Relaxed structures from a DFT study of these cases:
- bulk polar (Pca21) HfO2; stress-free
- bulk rock-salt TiN; stress-free
- a shorted capacitor of polar (Pca21) HfO2 (001) between Ti-ended TiN(111) electrodes; 8 cation planes thick, rock-salt TiN strained to fit the film, abrupt single-domain model

They can include metastable forms, forms that only their symmetry keeps from distorting, and reference structures, such as a clean host or a free molecule. Many lattices were held, and may come from another functional. Learned potentials proposed many of the starting structures, and made any amorphous part.

A periodic stack of film and electrode (48 Hf, 33 N, 93 O and 40 Ti atoms), relaxed in r2SCAN+rVV10 with its third lattice vector free:
214
Lattice="5.2214 0 0 0 15.0354 0 0.809 -4.4221 29.8855" pbc="T T T"
Hf 0.014 5.115 0.023
O 3.487 1.095 0.676
O 3.513 6.152 0.745
O 3.509 11.081 0.707
O 0.887 11.713 0.681
O 0.857 1.733 0.81
O 0.91 6.705 0.797
O 4.118 13.726 1.041
O 1.494 14.155 1.025
O 4.127 3.744 1.102
O 1.511 9.127 1.117
O 1.54 4.082 1.18
O 4.135 8.734 1.212
Hf 2.854 0.099 2.374
Hf 2.877 5.11 2.433
Hf 2.896 10.105 2.444
Hf 0.257 12.766 2.367
Hf 0.259 2.763 2.46
Hf 0.273 7.765 2.473
O 4.577 1.093 3.176
O 1.988 1.739 3.217
O 4.626 6.095 3.21
O 2.024 6.777 3.223
O 4.61 11.121 3.195
O 1.997 11.782 3.154
O 3.895 13.769 3.63
O 1.281 14.132 3.625
O 3.905 3.746 3.688
O 1.306 4.126 3.712
O 3.927 8.755 3.729
O 1.317 9.142 3.696
Hf 5.144 0.087 4.914
Hf 2.539 12.785 4.913
Hf 2.534 2.759 4.959
Hf 5.152 5.099 4.972
Hf 2.545 7.776 4.981
Hf 5.151 10.114 4.965
O 3.414 1.081 5.689
O 0.788 1.767 5.686
O 3.412 6.095 5.712
O 0.797 6.787 5.706
O 3.409 11.109 5.691
O 0.806 11.795 5.678
O 1.498 -0.885 6.18
O 4.099 3.735 6.225
O 1.491 4.124 6.234
O 4.107 8.754 6.246
O 1.491 9.143 6.236
O 4.107 13.758 6.186
Hf 2.875 0.083 7.452
Hf 0.262 2.758 7.472
Hf 2.876 5.097 7.484
Hf 0.271 7.775 7.491
Hf 2.885 10.111 7.48
Hf 0.267 12.789 7.45
O 4.613 1.076 8.203
O 2.004 1.769 8.199
O 4.626 6.086 8.213
O 2.016 6.789 8.216
O 4.622 11.106 8.218
O 2.007 11.793 8.199
O 3.923 -1.279 8.724
O 1.309 -0.888 8.714
O 3.924 3.734 8.749
O 1.309 4.124 8.752
O 3.93 8.749 8.766
O 1.324 9.139 8.763
Hf 5.146 0.08 9.982
Hf 2.527 2.766 9.986
Hf 5.146 5.097 10.002
Hf 2.541 7.776 10.013
Hf 5.154 10.097 10.005
Hf 2.546 12.779 9.977
O 3.391 1.079 10.711
O 0.794 1.761 10.74
O 3.398 6.077 10.718
O 0.792 6.788 10.729
O 0.81 11.779 10.724
O 3.428 11.111 10.768
O 1.491 -0.901 11.218
O 4.098 -1.277 11.254
O 4.086 3.732 11.268
O 1.481 4.116 11.277
O 4.113 8.74 11.292
O 1.502 9.139 11.297
Hf 2.853 0.089 12.489
Hf 5.465 2.773 12.513
Hf 2.883 5.095 12.521
Hf 5.524 7.767 12.54
Hf 2.925 10.085 12.547
Hf 5.488 12.764 12.49
O 4.581 1.07 13.2
O 4.636 6.069 13.239
O 2.045 6.806 13.247
O 4.618 11.116 13.347
O 1.997 11.76 13.281
O 1.917 1.718 13.359
O 1.333 -0.887 13.701
O 3.943 -1.293 13.769
O 3.909 3.691 13.813
O 1.324 4.162 13.79
O 4.023 8.711 13.828
O 1.393 9.169 13.841
Hf 5.107 0.063 14.975
Hf 2.538 12.778 15.013
Hf 2.335 2.816 15.099
Hf 5.065 5.043 15.068
Hf 2.525 7.82 15.082
Hf 5.157 10.046 15.136
O 3.651 1.377 15.797
O 1.214 6.422 15.857
O 3.833 6.444 15.935
O 1.258 11.404 16.049
O 3.883 11.496 16.006
O 1.206 -1.15 16.092
O 1.029 1.393 16.167
O 3.873 -1.044 16.288
O 1.027 3.884 16.335
O 3.65 3.962 16.286
O 3.853 8.961 16.337
O 1.255 8.894 16.377
Hf 4.778 2.521 17.267
Hf 5.171 -2.379 17.39
Hf 2.462 0.047 17.39
Hf 2.598 10.335 17.356
Hf 2.492 5.52 17.475
Hf 5.153 7.513 17.484
O 0.765 -0.236 18.575
N 3.437 1.403 18.604
N 0.748 5.781 18.594
N 3.365 7.164 18.58
O 3.353 4.224 18.823
O 0.716 2.755 18.864
Ti 1.584 -1.796 19.856
Ti 4.282 -0.259 19.876
Ti 4.338 5.782 19.9
Ti 1.698 7.22 19.906
Ti 4.179 11.705 19.908
Ti 1.66 1.246 19.965
Ti 1.528 4.327 19.987
Ti 4.12 8.658 19.96
Ti 1.54 10.25 19.997
Ti 4.144 2.698 20.053
N 5.081 -1.798 21.047
N 2.488 -0.286 21.04
N 5.018 10.22 21.033
N 2.453 11.739 21.027
N 5.089 1.232 21.093
N 2.44 2.763 21.14
N 5.063 4.247 21.148
N 2.475 5.753 21.119
N 5.066 7.253 21.137
N 2.432 8.755 21.093
Ti 0.72 -3.291 22.249
Ti 3.307 -1.793 22.213
Ti 0.703 -0.28 22.234
Ti 3.349 1.202 22.301
Ti 0.759 2.732 22.299
Ti 3.347 4.263 22.306
Ti 0.685 5.77 22.342
Ti 3.28 7.263 22.328
Ti 0.721 8.753 22.269
Ti 3.337 10.249 22.268
N 4.186 -3.294 23.497
N 1.586 -1.795 23.483
N 4.204 -0.307 23.49
N 1.59 1.215 23.496
N 4.209 2.744 23.517
N 1.591 4.269 23.536
N 4.197 8.749 23.531
N 1.574 10.247 23.519
N 4.19 5.757 23.56
N 1.586 7.258 23.558
Ti 5.071 -1.795 24.713
Ti 2.442 -0.287 24.718
Ti 5.066 1.205 24.734
Ti 2.463 -3.298 24.752
Ti 2.452 2.75 24.753
Ti 5.083 4.243 24.793
Ti 2.471 5.748 24.819
Ti 5.081 7.253 24.793
Ti 2.443 8.759 24.792
Ti 5.057 10.257 24.775
N 5.917 -3.288 25.94
N 3.292 -1.799 25.945
N 5.918 -0.287 25.902
N 3.359 1.227 25.889
N 0.755 2.724 25.923
N 3.32 4.253 26.006
N 0.712 5.758 25.999
N 3.311 7.252 25.999
N 0.744 8.767 26.018
N 3.352 10.235 25.973
Ti 4.189 -0.295 27.012
Ti 1.633 1.22 26.973
Ti 4.246 2.731 26.998
Ti 4.145 -3.297 27.097
Ti 1.467 -1.779 27.074
Ti 1.544 4.243 27.144
Ti 1.591 7.266 27.146
Ti 4.231 8.729 27.075
Ti 1.64 10.305 27.075
Ti 4.22 5.771 27.164
O 5.147 1.191 28.178
O 2.535 2.619 28.191
O 2.427 -3.165 28.356
O 4.9 -1.713 28.363
O 2.292 -0.291 28.439
O 4.92 4.155 28.476
Hf 5.998 -4.296 29.807
Hf 3.29 -1.761 29.756
Hf 5.981 5.686 29.809
Hf 3.387 8.261 29.813
Hf 3.407 3.369 29.861

A periodic stack of film and electrode (48 Hf, 33 N, 93 O and 40 Ti atoms), relaxed in r2SCAN+rVV10 with its third lattice vector free:
214
Lattice="5.2214 0 0 0 15.0354 0 0.7554 0.6631 30.0537" pbc="T T T"
Hf 5.159 10.072 0.002
O 3.447 0.956 0.685
O 0.837 1.581 0.693
O 0.863 6.561 0.699
O 3.438 10.984 0.672
O 0.795 11.67 0.83
O 3.455 5.96 0.96
O 1.471 9.009 1.043
O 1.414 3.993 1.111
O 4.085 8.572 1.063
O 4.012 13.57 1.082
O 4.022 3.578 1.23
O 1.418 14.012 1.229
Hf 0.211 2.598 2.437
Hf 0.177 7.537 2.41
Hf 2.789 9.973 2.408
Hf 2.825 14.99 2.445
Hf 2.789 4.878 2.542
Hf 0.182 12.661 2.51
O 4.583 0.908 3.174
O 1.965 1.622 3.187
O 1.902 6.584 3.209
O 4.531 10.946 3.162
O 1.925 11.624 3.211
O 4.529 5.93 3.285
O 3.811 8.589 3.644
O 1.202 8.947 3.633
O 1.224 3.94 3.731
O 3.841 13.61 3.694
O 1.252 14.003 3.741
O 3.863 3.541 3.764
Hf 2.461 7.596 4.949
Hf 5.071 9.933 4.933
Hf 2.46 2.59 5.014
Hf 5.067 4.921 5.027
Hf 2.461 12.622 4.988
Hf 5.08 14.964 4.994
O 3.321 0.894 5.69
O 0.713 1.613 5.715
O 3.32 5.91 5.723
O 0.727 6.613 5.712
O 3.333 10.921 5.671
O 0.708 11.635 5.669
O 4.031 8.566 6.201
O 1.415 8.974 6.196
O 4.021 13.585 6.231
O 1.409 13.987 6.249
O 4.012 3.551 6.285
O 1.408 3.96 6.273
Hf 0.2 2.603 7.535
Hf 2.807 4.926 7.531
Hf 0.193 7.601 7.486
Hf 2.806 9.932 7.466
Hf 0.191 12.614 7.487
Hf 2.799 14.956 7.506
O 4.561 0.892 8.195
O 1.949 1.621 8.228
O 4.556 5.906 8.229
O 1.942 6.627 8.208
O 4.552 10.913 8.182
O 1.95 11.638 8.171
O 3.853 8.567 8.738
O 1.247 8.976 8.738
O 3.864 3.558 8.808
O 1.253 3.968 8.807
O 3.859 13.583 8.75
O 1.246 13.984 8.752
Hf 2.459 7.606 10.008
Hf 5.065 9.93 9.991
Hf 2.461 12.614 9.992
Hf 5.076 14.954 10.009
Hf 2.456 2.613 10.062
Hf 5.063 4.919 10.061
O 3.314 0.885 10.691
O 0.702 1.621 10.745
O 0.702 6.641 10.697
O 3.313 10.91 10.69
O 0.697 11.644 10.669
O 3.311 5.909 10.756
O 4.009 3.551 11.337
O 1.4 3.979 11.343
O 4.006 8.57 11.261
O 1.399 8.979 11.271
O 4.014 13.582 11.265
O 1.401 13.981 11.256
Hf 5.402 7.604 12.506
Hf 2.807 9.939 12.514
Hf 5.411 12.593 12.492
Hf 2.793 14.949 12.495
Hf 5.438 2.594 12.585
Hf 2.825 4.943 12.6
O 4.547 0.865 13.225
O 2 1.64 13.21
O 4.615 5.876 13.22
O 1.926 6.662 13.234
O 4.571 10.888 13.175
O 1.955 11.655 13.157
O 3.854 8.551 13.793
O 1.221 8.987 13.811
O 3.837 13.559 13.788
O 1.243 13.974 13.77
O 3.921 3.523 13.861
O 1.303 3.992 13.882
Hf 2.396 7.71 15.042
Hf 2.423 12.577 15.026
Hf 5.028 14.843 15.003
Hf 2.457 2.61 15.096
Hf 5.04 4.906 15.117
Hf 5.007 9.934 15.065
O 0.802 1.493 15.546
O 3.331 5.963 15.494
O 3.244 10.855 15.606
O 0.669 11.649 15.663
O 3.579 1.099 16.006
O 0.945 6.407 16.068
O 3.897 8.537 16.343
O 1.321 13.995 16.309
O 3.839 3.682 16.39
O 1.216 3.786 16.422
O 1.238 8.962 16.397
O 3.896 13.598 16.355
Hf 5.109 2.257 17.271
Hf 2.452 5.228 17.294
Hf 5.401 12.63 17.535
Hf 2.777 9.845 17.645
Hf 2.676 14.859 17.647
Hf 5.257 7.637 17.678
O 4.193 5.975 17.955
O 1.534 1.404 18.117
O 4.076 11.294 18.122
O 1.486 11.315 18.457
O 4.119 1.103 18.636
O 2.886 4.012 18.912
Ti 3.999 5.707 19.934
Ti 1.283 1.106 20.086
Ti 3.922 2.661 20.12
Ti 1.325 10.167 20.134
Ti 3.907 11.695 20.063
Ti 1.374 13.181 20.11
Ti 1.361 4.136 20.152
Ti 1.365 7.187 20.182
Ti 3.929 8.66 20.184
Ti 3.973 14.672 20.179
N 2.179 2.627 21.23
N 4.781 4.16 21.224
N 2.22 5.639 21.238
N 4.806 10.184 21.212
N 4.83 1.165 21.279
N 4.836 7.146 21.284
N 2.203 8.688 21.285
N 2.217 11.656 21.252
N 4.823 13.162 21.267
N 2.213 14.693 21.282
Ti 3.065 4.162 22.441
Ti 3.088 7.141 22.436
Ti 5.683 11.678 22.426
Ti 3.069 1.174 22.452
Ti 5.707 2.63 22.463
Ti 5.652 5.666 22.455
Ti 5.692 8.667 22.462
Ti 3.087 10.172 22.458
Ti 3.068 13.181 22.453
Ti 5.686 14.676 22.459
N 1.338 1.145 23.7
N 3.94 2.647 23.697
N 1.335 4.149 23.697
N 3.939 5.645 23.687
N 1.34 7.141 23.679
N 3.944 8.654 23.686
N 1.329 10.175 23.68
N 3.944 11.687 23.685
N 1.327 13.178 23.696
N 3.951 14.679 23.699
Ti 4.823 4.153 24.921
Ti 2.225 5.64 24.948
Ti 4.814 7.149 24.916
Ti 2.198 8.658 24.914
Ti 4.815 10.177 24.912
Ti 2.194 11.686 24.911
Ti 2.212 14.684 24.932
Ti 4.812 1.145 24.963
Ti 2.191 2.64 24.965
Ti 4.82 13.165 24.957
N 3.062 4.153 26.144
N 5.666 5.653 26.14
N 3.059 7.149 26.125
N 5.699 8.656 26.073
N 3.099 10.168 26.077
N 5.678 11.674 26.134
N 3.053 13.172 26.141
N 5.666 14.666 26.143
N 3.107 1.163 26.157
N 5.714 2.635 26.155
Ti 1.402 1.025 27.24
Ti 4.012 2.767 27.236
Ti 4 8.609 27.206
Ti 1.377 10.159 27.17
Ti 1.24 4.141 27.314
Ti 3.95 5.658 27.337
Ti 1.252 7.197 27.271
Ti 3.905 11.632 27.252
Ti 1.335 13.198 27.312
Ti 3.854 14.68 27.308
O 2.237 8.721 28.39
O 4.859 10.15 28.395
N 4.772 7.202 28.54
O 2.15 11.615 28.531
N 4.786 4.173 28.597
N 2.168 14.661 28.598
Hf 3.302 3.279 30.048
Hf 5.708 5.672 29.951
Hf 3.339 8.125 30.041
Hf 3.161 13.287 29.998
Hf 5.923 15.63 30.04
